Task: estimate the r2SCAN+rVV10 shifted to the HSE06 gap result for NaTlAgCl3 in P21/m.
Answer: E_onset (direct absorption, α = 1/μm) 3.65 eV, theoretical absorption onset energy minus bandgap 0.22 eV, E_onset (direct absorption, α = 10/μm) 4.93 eV, direct contribution to the absorption coefficient at 589 nm 0.00 per μm and ideal PCE at 0.5 μm absorber thickness (direct transitions only) 0.7 %

Task: estimate the r2SCAN shifted to the HSE06 gap result for TiTaP3O12 in No. 161.
Answer: E_onset (direct absorption, α = 1/μm) 4.84 eV, theoretical absorption onset energy minus bandgap 0.10 eV, E_onset (direct absorption, α = 10/μm) 5.03 eV, direct contribution to the absorption coefficient at 589 nm 0.00 per μm and ideal PCE at 0.5 μm absorber thickness (direct transitions only) 0.0 %

Q: What does r2SCAN+U shifted to the HSE06 gap give for barium monoferrite in No. 36?
A: The E_onset (direct absorption, α = 1/μm) is 4.67 eV, the theoretical absorption onset energy minus bandgap is 0.01 eV, the E_onset (direct absorption, α = 10/μm) is 4.73 eV, the direct contribution to the absorption coefficient at 589 nm is 0.00 per μm and the ideal PCE at 0.5 μm absorber thickness (direct transitions only) is 0.0 %.

Q: What does r2SCAN shifted to the HSE06 gap give for NaH2PO4·2H2O in No. 19?
A: The E_onset (direct absorption, α = 1/μm) is 7.90 eV, the theoretical absorption onset energy minus bandgap is 0.66 eV, the E_onset (direct absorption, α = 10/μm) is 8.97 eV, the direct contribution to the absorption coefficient at 589 nm is 0.00 per μm and the ideal PCE at 0.5 μm absorber thickness (direct transitions only) is 0.0 %.

Q: What does r2SCAN shifted to the HSE06 gap give for NpTlRb2O6 in No. 139?
A: The E_onset (direct absorption, α = 1/μm) is 3.88 eV, the theoretical absorption onset energy minus bandgap is 0.85 eV, the E_onset (direct absorption, α = 10/μm) is 4.07 eV, the direct contribution to the absorption coefficient at 589 nm is 0.00 per μm and the ideal PCE at 0.5 μm absorber thickness (direct transitions only) is 0.4 %.

Q: What does r2SCAN shifted to the HSE06 gap give for Na2KPO2S2 in No. 5?
A: The E_onset (direct absorption, α = 1/μm) is 5.24 eV, the theoretical absorption onset energy minus bandgap is 0.61 eV, the E_onset (direct absorption, α = 10/μm) is 6.00 eV, the direct contribution to the absorption coefficient at 589 nm is 0.00 per μm and the ideal PCE at 0.5 μm absorber thickness (direct transitions only) is 0.0 %.

Task: estimate the r2SCAN shifted to the HSE06 gap result for Eu2ClF3 in No. 115.
Answer: E_onset (direct absorption, α = 1/μm) 3.57 eV, theoretical absorption onset energy minus bandgap 0.71 eV, E_onset (direct absorption, α = 10/μm) 3.76 eV, direct contribution to the absorption coefficient at 589 nm 0.00 per μm and ideal PCE at 0.5 μm absorber thickness (direct transitions only) 1.7 %

Q: What does r2SCAN+rVV10 shifted to the HSE06 gap give for Pb5SrBr12 in No. 12?
A: The E_onset (direct absorption, α = 1/μm) is 3.93 eV, the theoretical absorption onset energy minus bandgap is 0.53 eV, the E_onset (direct absorption, α = 10/μm) is 4.41 eV, the direct contribution to the absorption coefficient at 589 nm is 0.00 per μm and the ideal PCE at 0.5 μm absorber thickness (direct transitions only) is 0.5 %.

Task: estimate the r2SCAN shifted to the HSE06 gap result for cadmium orthovanadate in No. 64.
Answer: E_onset (direct absorption, α = 1/μm) 4.50 eV, theoretical absorption onset energy minus bandgap 0.23 eV, E_onset (direct absorption, α = 10/μm) 4.71 eV, direct contribution to the absorption coefficient at 589 nm 0.00 per μm and ideal PCE at 0.5 μm absorber thickness (direct transitions only) 0.0 %

Task: estimate the r2SCAN+rVV10 shifted to the HSE06 gap result for C12H9NO3S2 in P-1.
Answer: E_onset (direct absorption, α = 1/μm) 2.83 eV, theoretical absorption onset energy minus bandgap 0.07 eV, E_onset (direct absorption, α = 10/μm) 3.06 eV, direct contribution to the absorption coefficient at 589 nm 0.00 per μm and ideal PCE at 0.5 μm absorber thickness (direct transitions only) 6.4 %

Q: What does r2SCAN shifted to the HSE06 gap give for Cs2AmF6 in P-3m1?
A: The E_onset (direct absorption, α = 1/μm) is 5.79 eV, the theoretical absorption onset energy minus bandgap is 2.35 eV, the E_onset (direct absorption, α = 10/μm) is 5.90 eV, the direct contribution to the absorption coefficient at 589 nm is 0.00 per μm and the ideal PCE at 0.5 μm absorber thickness (direct transitions only) is 0.2 %.

Task: estimate the r2SCAN shifted to the HSE06 gap result for KCsC2 in No. 62.
Answer: E_onset (direct absorption, α = 1/μm) 5.01 eV, theoretical absorption onset energy minus bandgap 0.27 eV, E_onset (direct absorption, α = 10/μm) 5.52 eV, direct contribution to the absorption coefficient at 589 nm 0.00 per μm and ideal PCE at 0.5 μm absorber thickness (direct transitions only) 0.0 %